Simulation summary

An O atom (neighbours Ga at 1.80 Å (which has 4 O), Zn at 1.92 Å (4 O), Zn at 1.92 Å (4 O)) in low-density a-InGaZnO<sub>4</sub> (ρ = 5.24 g/cm³) (pristine structure from quench run 8, 1 eV line broadening, absolute energy scale set by the measured peak of ZnO) was studied in r2SCAN with a full core hole (remark: such values missed their lab check; a learned potential made the glass), where its onset of the O K-edge absorption (where the cross-section reaches 0.25 Mb) equals 532.22 eV, its centroid of the O K-edge absorption (over 528 to 548 eV) equals 538.84 eV, its peak energy of the O K-edge absorption (1st of 4 peaks) equals 533.7 eV, its peak energy of the O K-edge absorption (2nd of 4 peaks) equals 535.9 eV, its peak energy of the O K-edge absorption (3rd of 4 peaks) equals 539.3 eV and its peak energy of the O K-edge absorption (4th of 4 peaks) equals 542.2 eV.
Within r²SCAN, K<sub>i</sub> diffusion in bixbyite Y<sub>2</sub>O<sub>3</sub> (path: the lowest for long-range travel, charge +1) (remark: not checked against measurements) is found to have a migration barrier at a hydrostatic volume change of -1.5% of 1.660 eV, a migration barrier at a hydrostatic volume change of +1.5% of 1.517 eV, a migration barrier at -2% biaxial strain in the (001) plane in the most favourable orientation of 1.555 eV, a migration barrier at +2% biaxial strain in the (001) plane in the most favourable orientation of 1.302 eV, a migration barrier at -1% strain under uniaxial stress along [110] in the most favourable orientation of 1.520 eV and a migration barrier at +1% strain under uniaxial stress along [110] in the most favourable orientation of 1.501 eV.
In on Zn's site next to N on Se's site in zinc-blende ZnSe in F-43m (charge 0, C3v symmetry, local vibrational mode: the highest of 2, mainly a stretch of In-N) was studied in r²SCAN, where its isotope shift of the harmonic wavenumber (¹⁵N in place of ¹⁴N at the defect's N) equals -17.3 cm-1.
the initially bare amorphous Al<sub>2</sub>O<sub>3</sub> surface after substitution of 2 Br for each of 5.4 O atoms per nm² (1.11 nm^2 surface supercell) was studied in r2SCAN+rVV10 (remark: a rebuilt layer, which a real surface needn't reach; one patch of a glass that a learned potential made; the slab may be too thin), where its shift of the vacuum level from the unmodified surface (against the potential deep in the slab) equals 1.39 eV.
An O atom (of a hydroxyl; neighbours Ga at 1.93 Å (which has 5 O), In at 2.21 Å (6 O), Ga at 2.34 Å (5 O); H at 0.983 Å; 0.98 Å from the defect) at interstitial H (charge +1; as a hydroxyl; nearest metals Ga at 2.4 Å, In at 2.6 Å, Ga at 2.8 Å, Ga at 2.9 Å and In at 3.0 Å) in a-In-Ga-O (cation ratio In:Ga = 2:1) was studied in r2SCAN with half a core hole (remark: such values missed their lab check; a learned potential made the glass), where its shift of the onset of the O K-edge absorption (relative to the same atom without the defect) equals 1.48 eV and its shift of the centroid of the O K-edge absorption (relative to the same atom without the defect) equals 1.20 eV.
Hf(NH<sub>3</sub>)F<sub>4</sub>(ad) → Hf(NH<sub>2</sub>)(HF)F<sub>3</sub>(ad) on HfN(100) (Hf/N-terminated) was studied in optB88-vdW//rev-vdW-DF2 (remark: this method puts whole depositions too far uphill), where its reaction energy (each species adsorbed separately) equals 1.39 eV.
Within r²SCAN, substitutional vanadium on the tin site in rutile SnO<sub>2</sub> in #136 (ground-state configuration in each charge state) (remark: not checked against measurements) is found to have a transition level above valence band (+1/0) of 0.79 eV, a pressure coefficient of the transition level's height above the valence band (+1/0) of 9 meV/GPa and a pressure coefficient of the transition level's depth below the conduction band (+1/0) of 44 meV/GPa.
Ru(acac)2(CO)<sub>2</sub>* → Ru(acac)(CO)<sub>2</sub>* + acac* on Ru(0001) with 5.7 CO nm⁻² preadsorbed (1.59 nm² cell, acac: acetylacetonate) was studied in rev-vdW-DF2 (remark: this method missed its lab check on clean surfaces' barriers; a lower path may have been missed; DFT didn't follow the whole path), where its activation barrier from the adsorbed reactant equals 1.04 eV.
Within r2SCAN ΔSCF on r2SCAN+rVV10 geometries, a surface Hf atom (bonded to 4 O and 2 F, and to P of the adsorbate; 1.0 Å below the adsorbate-free surface's top heavy atom) beside intact adsorbed PH3 on fluorinated monoclinic HfO2(001), with 7.6 bridging F per nm² (coverage 0.95 per nm²) (remark: its lab check passed, but had no case like this; one of several forms of this termination; the surface is metastable, as it has a lower form; its calibration, in a metal, may not carry over; less sure for a transition metal in a compound) is found to have a core-level Hf 4f7/2 binding energy (from the vacuum level of the adsorbate-free surface, calibrated to one measured line) of 22.57 eV.
Within r2SCAN+rVV10//rev-vdW-DF2, O* on EtCp-precovered Ir(211) (1.6 EtCp/nm²) (cell cross-section 1.82 nm^2) (remark: the same calculation in rev-vdW-DF2 missed its lab check on clean surfaces) is found to have a formation energy (against H2O(g) and H2(g)) of -0.26 eV.
Within LAK on r2SCAN geometries, an In atom (neighbours O at 2.05, 2.16, 2.22 and 2.44 Å; nearest metal In at 3.11 Å; 1.83 Å from the defect) with the most spin in its sphere at an O vacancy with one H 2.4 Å away (charge 0; as H on metal; the missing O was bonded to 1 In and 2 Ga; the metals nearest to the vacant site are In at 1.8 Å, In at 2.4 Å, Ga at 2.6 Å, Zn at 3.0 Å and Ga at 3.5 Å) in In-Ga-Zn oxide (amorphous, 2:1:1 metal atomic ratio) (remark: a learned potential made the glass; this form is never the stable one in HSE06) is found to have a net s spin on the atom (in its PAW sphere) of 0.187 electrons, a net p spin on the atom (in its PAW sphere) of 0.107 electrons and a net d spin on the atom (in its PAW sphere) of -0.006 electrons.
An O atom (bonded to 3 Ga at 1.84 to 2.27 Å) in a-In-Ga-O (cation ratio In:Ga = 1:1) (defect-free, melt-quenched sample 7) was studied in r2SCAN with semicore states (remark: such values missed their lab check; a learned potential made the glass), where its quadrupole coupling C_Q of ¹⁷O equals 4.52 MHz.
interstitially incorporated Rh in amorphous Y<sub>2</sub>Si<sub>2</sub>O<sub>7</sub> (charge state +1, E<sub>F</sub> at midgap, averaged over the lowest-energy site of each cell) was studied in HSE06 on r2SCAN geometries (remark: not checked against measurements; a learned potential made the glass), where its solution energy (against a free Rh atom) equals -2.68 eV.
Within optB88-vdW//rev-vdW-DF2, Al(CH<sub>3</sub>)<sub>2</sub>Cl on Al/Sc-terminated Al<sub>3</sub>Sc(111) with 8.6 preadsorbed Cl atoms/nm² (cell cross-section 1.16 nm^2) (remark: the same calculation in rev-vdW-DF2 missed its lab check on clean surfaces; an adsorbed state may be short-lived) is found to have an adsorption energy (negative if bound) of -0.52 eV.
an O vacancy near the interface of amorphous La2O3 on amorphous HfO2 (4.1 Å into the amorphous HfO2 from interface 2, at a site bonded to 3 Hf) was studied in HSE06 (remark: one site in one model), where its net spin moment (charge state -2) equals 0.00 μB and its shortest distance across the vacancy, Hf-Hf (charge state -2) equals 3.14 Å.
the reaction RhCl(CO)2* → RhCl(CO)* + CO* on Rh(111) precovered with 15.9 Zn per nm² (1.01 nm² cell) was studied in optB88-vdW//rev-vdW-DF2 (remark: the same calculation in rev-vdW-DF2 missed its lab check on clean surfaces' barriers), where its energy of the transition state relative to the gas-phase reactant equals -1.34 eV and its energy of the transition state less that on the clean surface, both relative to the gas equals 1.92 eV.
Within optB88-vdW//rev-vdW-DF2, the reaction 3 W(s) + AlH3(N(CH3)3)(g) → AlN(s) + 3 WC(s) + 6 H2(g) (remark: this method missed its lab check, putting depositions too far uphill) is found to have an electronic reaction energy of -3.17 eV, a reaction free energy with each gas at 1 bar (200 °C) of -6.72 eV, a reaction free energy with each gas at 1 bar (300 °C) of -7.24 eV and a reaction free energy with each gas at 1 bar (400 °C) of -7.77 eV.
An H on metal at an O vacancy holding two H (charge +2) in a-Ga-Zn-O (cation ratio Ga:Zn = 2:1) was studied in r²SCAN (remark: such values missed their lab check, which had only other elements; a learned potential made the glass; some sites include a lasting rearrangement of the glass), where its size of the quadrupole coupling C_Q of ²H (mean over 8 sites) equals 0.074 MHz, its size of the quadrupole coupling C_Q of ²H (lowest of 8 sites) equals 0.057 MHz, its size of the quadrupole coupling C_Q of ²H (highest of 8 sites) equals 0.093 MHz, its scatter (1σ) of the size of the quadrupole coupling C_Q of ²H (over 8 sites) equals 0.012 MHz, its size of the quadrupole coupling C_Q of ²H (mean over the 4 sites where it's bonded to 2 Ga) equals 0.067 MHz and its size of the quadrupole coupling C_Q of ²H (mean over the 4 sites where it's bonded to 1 Ga and 1 Zn) equals 0.081 MHz.
Substitutional sulfur on the oxygen site adjacent to substitutional lithium on the zinc site in wurtzite ZnO in #186 (ground-state configuration in each charge state) was studied in r²SCAN (remark: not checked against measurements), where its relaxation volume (charge +1, Fermi level at the valence band top) equals 10.9 Å³, its relaxation volume (charge +1, Fermi level at the conduction band bottom) equals 12.6 Å³, its slope of the formation energy with tensile biaxial strain in the (001) plane (charge +1, Fermi level at the valence band top) equals -141 meV/%, its slope of the formation energy with tensile strain under uniaxial stress along [100] (charge +1, Fermi level at the valence band top, minimum over orientations) equals -44 meV/% and its slope of the formation energy with tensile strain under uniaxial stress along [100] (charge +1, Fermi level at the valence band top, maximum over orientations) equals -33 meV/%.
the surface reaction Rh(CH<sub>2</sub>CHCH<sub>2</sub>)(CO)<sub>2</sub>(ads) → Rh(CH<sub>2</sub>CHCH<sub>2</sub>)(CO)(ads) + CO(ads) on Al/Rh-terminated RhAl(110) with preadsorbed Rh at a coverage of 15.8 nm⁻² (cell cross-section 1.01 nm^2) was studied in rev-vdW-DF2, where its Rh-C distance in the transition state (breaking bond) equals 2.98 Å, its magnitude of the transition state's imaginary frequency (rigid slab) equals 54 cm-1, its net Bader charge on the adsorbate in the transition state equals -0.17 e and its zero-point correction to the forward barrier equals -0.02 eV.
Within RPBE//rev-vdW-DF2, the elementary step cyclo[CH<sub>2</sub>CH<sub>2</sub>CH<sub>2</sub>CH<sub>2</sub>CH<sub>2</sub>CH<sub>2</sub>]* → cyclo[CH<sub>2</sub>CH<sub>2</sub>CH<sub>2</sub>CH<sub>2</sub>CH<sub>2</sub>CH]* + H* on Si-terminated C49 TiSi<sub>2</sub>(021), axes a < c < b (remark: the reactant is unbound in this method, so this means little) is found to have an activation barrier from the adsorbed reactant of 1.78 eV.
An O atom (bonded to 1 N at 1.38 Å, 1 Hf at 2.16 Å and 1 In at 2.32 Å; bonded to the added N; 0.9 Å into the amorphous In2O3 from the interface) at an O vacancy with added N (charge +4; spin moment 1 μB; 0.3 Å into the amorphous In2O3 from the interface) in a stack of HfO<sub>2</sub> on In<sub>2</sub>O<sub>3</sub> (both amorphous) was studied in HSE06 ΔSCF (remark: atoms' shifts narrowly missed their lab check; one small model of the interface; the mean of any spin-split line; includes a wider rearrangement of the stack; atoms move off their sites), where its core-level O 1s binding-energy shift (relative to the same atom without the defect) equals 3.40 eV.
gaseous Ge(Me-amd)2 (name: bis(N,N'-dimethylacetamidinato)germanium) was studied in binary-encounter-Bethe (BEB) theory on Hartree-Fock orbitals with an ωB97M-V threshold (remark: not checked against measurements), where its electron energy at the peak of the ionization cross section equals 74 eV.
Within harmonic transition-state theory on rev-vdW-DF2, the bond scission step CH<sub>3</sub>CN* → CH<sub>2</sub>CN* + H* on the Al/Co-terminated (110) facet of CoAl decorated with Al adatoms at 14.3 nm⁻² (cell cross-section 0.91 nm^2) (remark: this method missed its lab check on clean surfaces' barriers) is found to have a log10 of the forward rate constant in s⁻¹ (200 °C) of 4.0, a log10 of the forward rate constant in s⁻¹ (300 °C) of 5.5, a log10 of the forward rate constant in s⁻¹ (400 °C) of 6.6, a log10 of the backward rate constant in s⁻¹ (300 °C, per site at unit coverages) of 1.2 and a log10 of the reaction probability per collision from the gas (300 °C) of -0.2.
Ca adatom on a free-standing 1T-SnS<sub>2</sub> monolayer containing a single top-layer S vacancy (adsorption minimum, atom coming from beneath the sheet) was studied in r2SCAN+rVV10 (remark: this method missed its lab check), where its height above the sheet's mid-plane equals -3.18 Å.
H migration along a Σ3 [1-10](112) symmetric tilt boundary of bcc-Mo was studied in r²SCAN (remark: this method missed its lab check), where its segregation energy from its most stable site in bulk Mo (negative if bound) equals -0.56 eV.
Substitutional magnesium on the gallium site adjacent to substitutional iron on the gallium site in beta-Ga<sub>2</sub>O<sub>3</sub> (charge 0, spin 2, on the Ga site with 6 O at a mean 2.00 Å and the Ga site with 6 O at a mean 2.00 Å, about C1 symmetry, nucleus: O with 3 Ga at 1.86 to 2.07 Å and 1 Fe at 2.10 Å, 2.1 Å from the atom with the most spin) was studied in HSE06, where its isotropic ¹⁷O hyperfine coupling a equals -13.2 MHz, its axial ¹⁷O hyperfine coupling b (A∥ = a + 2b) equals -4.44 MHz, its quadrupole coupling eQVzz/h of ¹⁷O equals -2.52 MHz, its field-gradient asymmetry η equals 0.27, its net spin on the atom (in its Voronoi cell) equals 0.096 electrons and its net s spin on the atom (in its PAW sphere) equals 0.007 electrons.
The reaction Ni* + 2 Cl* + 2 H(Me2amd)(g) → Ni(Me2amd)2(g) + 2 HCl(g) (Me2amd = N,N'-dimethylacetamidinate) at the added Ni atom (originally bonded to 4 Cl) on NiCl<sub>2</sub>(10-14) with an extra NiCl<sub>2</sub> formula unit (1.44 nm^2 surface supercell) was studied in r2SCAN+rVV10 (remark: this method missed its lab check on which materials etch), where its overall reaction energy per atom removed equals 1.79 eV.
Within rev-vdW-DF2, an ordered monolayer of the sulfonic acid C8H18O3S (R-SO3H → RSO3* + ½ H2, R = octyl) on (111) face of bare silver (remark: not checked against measurements; a small difference, which magnifies errors) is found to have a reaction energy per added molecule (on going from 3.47 to 3.97 per nm², negative if favourable) of -1.7 eV and a reaction energy per added molecule (on going from 3.97 to 4.63 per nm², negative if favourable) of -1.5 eV.
The reaction Si-CH3 + HBr → Si-Br + CH4 of one molecule with one Si-CH3 bond in OSG (SiCOH) with one methyl group per Si atom (modeled as Si<sub>22</sub>C<sub>22</sub>O<sub>33</sub>H<sub>66</sub>) (one bond chosen as representative, 1.84 Å long, coordination 3 O + 1 C at the attacked Si and 3 H + 1 Si at the leaving C, angles to the bond at that C 109°, 112°, 112°) was studied in r2SCAN on r2SCAN+rVV10 geometries (remark: barely checked against measurements; the glass is a bond-switching model; probably about 0.2 eV too low, to judge by coupled cluster on molecules), where its transition-state energy (relative to the free gas and the empty glass) equals 1.75 eV and its activation barrier (from the molecule's lowest state beside the bond) equals 1.98 eV.
Within LDA, antipolar o-HfO<sub>2</sub> (Pbca) with 6.25% In cation substitution compensated by 1.56% vacancies on the O sublattice (in-plane lattice fixed to the polar phase's (111) plane at 0% biaxial strain, most stable orientation of this phase, one Hf<sub>30</sub>In<sub>2</sub>O<sub>63</sub> special quasirandom structure) (remark: not checked against measurements) is found to have an energy relative to the polar Pca21 film of -12.9 meV per formula unit.
An argon interstitial defect in paraguanajuatite (Bi<sub>2</sub>Se<sub>3</sub>) (growth conditions chosen to minimise the dopant's formation energy, Ar chemical potential 0 eV referenced to the element) was studied in r2SCAN+rVV10 with HSE06 band edges (remark: a lower state may be missing; not converged with the cell's size; not checked against measurements), where its formation energy with Fermi level at valence band top (charge 0) equals 2.08 eV and its formation energy with Fermi level in mid gap equals 2.08 eV.